Tl2O3 (thallium(III) oxide) [R-3c, no. 167]
functional: hybrid DFT (HSE06)
computed bandgap energy: 0.00 eV
observed: Tl2O3 (Ia-3): band gap = 1.4 eV

AgInSn [Ima2, no. 46]
functional: hybrid DFT (HSE06)
computed bandgap energy: 0.00 eV

MgP4O11 (magnesium ultraphosphate) [Cmce, no. 64]
functional: hybrid DFT (HSE06)
computed bandgap energy: 7.31 eV

Zr2CuAl2 [C2/m, no. 12]
functional: DFT (r2SCAN)
computed bandgap energy: 0.00 eV

Sn3(PO4)2 (tin(II) phosphate) [C2/c, no. 15]
functional: hybrid DFT (HSE06)
computed bandgap energy: 3.39 eV

Ce(SH)2Cl [P2_1/m, no. 11]
functional: hybrid DFT (HSE06)
computed bandgap energy: 3.66 eV

LaIrIn [Pnma, no. 62]
functional: DFT (r2SCAN)
computed bandgap energy: 0.00 eV

Ba3MnAmS6 [R-3c]
functional: hybrid DFT (HSE06)
computed bandgap energy: 0.00 eV

C5H4NBr3 [C2/m, no. 12]
functional: hybrid DFT (HSE06)
computed bandgap energy: 3.21 eV

Hf2ZrPd4P4 [Pm]
functional: hybrid DFT (HSE06)
computed bandgap energy: 0.00 eV

Ba4SrRu3O12 [P63mc]
functional: hybrid DFT (HSE06)
computed bandgap energy: 1.71 eV

GdI3·9H2O [Pmmn]
functional: hybrid DFT (HSE06)
computed bandgap energy: 5.31 eV

Ba6Zn6ZrS14 [I4/mcm, no. 140]
functional: hybrid DFT (HSE06)
computed bandgap energy: 2.66 eV

BaCN2 (barium cyanamide) [R-3m, no. 166]
functional: hybrid DFT (HSE06)
computed bandgap energy: 4.01 eV

RaCr5Se8 [C2/m, no. 12]
functional: DFT (r2SCAN)
computed bandgap energy: 0.00 eV

Sr2NH [R-3m]
functional: GW (G0W0 from r²SCAN)
computed bandgap energy: 2.98 eV